Computed values

When SnGa2Mg8 (#12) is calculated with r²SCAN, the electronic density of states N(E_F) with SO coupling is 0.28 per eV per atom.

When C14H10N2O4S (P-1) is calculated with r2SCAN+rVV10, the zz component of the S electric-field-gradient tensor in its principal axis system is 7.36 ×10²¹ V/m², the sulfur electric field gradient (EFG) asymmetry parameter is 0.17, the S quadrupolar coupling constant C_Q (absolute value) is 12.3 MHz and the position of the highest-frequency peak in the sulfur NQR spectrum is 6.21 MHz.

When YCa6Se8 (#225) is calculated with r2SCAN+rVV10, the bulk modulus is 46 GPa.

When GaCrNbC (#164) is calculated with r²SCAN, the Nb 4d electron count per atom (filled states) is 4.1, the E_F-referenced center of mass of the occupied Nb 4d partial DOS is -3.28 eV, the Cr 3d electron count per atom (filled states) is 4.9, the E_F-referenced center of mass of the occupied Cr 3d partial DOS is -2.41 eV, the Ga 4s electron count per atom (filled states) is 1.2 and the E_F-referenced center of mass of the occupied Ga 4s partial DOS is -6.23 eV.